{"formula": "a-ZrO2 dielectric layer contacted on both sides by TiN(001)", "case": "interface #2", "xc": "DFT (r2SCAN)", "remark": "one small model of the interface; the same calculation in HSE06 failed its lab check", "SBH for electrons at the metal/oxide contact [eV]": 0.61}
{"formula": "stack of monoclinic HfO2(001) between TiN(111) electrodes", "case": "interface #1", "xc": "LAK", "remark": "one small model of the interface; the same calculation in HSE06 failed its lab check", "SBH for electrons at the metal/oxide contact [eV]": 0.58}